We ran HSE on Eu2PBr (space group R-3m, no. 166) and found that its calculated bandgap is 0.57 eV.
When CdSnP14 (space group Pnma, no. 62) is calculated with r²SCAN, the elastic stiffness constant C44 is 19.4 GPa, the elastic stiffness constant C55 is 12.7 GPa and the elastic stiffness constant C66 is 6.8 GPa.